- one Bi atom on free-standing monolayer 1T-ZrS2 with one S vacancy in the upper face: rev-vdW-DF2 on r2SCAN+rVV10 geometries (remark: the same calculation in r2SCAN+rVV10 missed its lab check; may not be converged) energy of the most strongly bound site measured from the adatom state on the pristine sheet -1.87 eV, energy relative to an adatom on the pristine sheet at the transition state for passing through 1.60 eV
- one Cl atom on free-standing graphene with a six-atom hole (one ring) whose 6 rim atoms are replaced by N: rev-vdW-DF2 on r2SCAN+rVV10 geometries (remark: r2SCAN+rVV10 missed the one such barrier measured; partly strain, at r2SCAN+rVV10's lattice constant) transition-state energy for passing through, relative to an adatom on the pristine sheet 0.94 eV